Simulation summary

ScGaAlN3 (P3m1), -1% uniaxial strain along [1-100] by r2SCAN → volume 9.7 Å³ per atom
hexagonal InYCO (P63mc) by PBEsol (remark: doubtful) → static permittivity 21.1
monoclinic HfCaNa2Te4 (P2/m), at a pressure of 2 GPa by r2SCAN (remark: without LO-TO splitting) → top optical phonon 221 cm⁻¹
rhombohedral Zn3PtMg2 (R-3m) by PBEsol → density of states within about 0.2 eV of the Fermi level 0.261 states/eV per atom, shear modulus (Hill average) 62.66 GPa, Young's modulus (Hill average) 156.6 GPa, elastic constant C11 171.7 GPa, elastic constant C12 57.70 GPa, elastic constant C13 65.46 GPa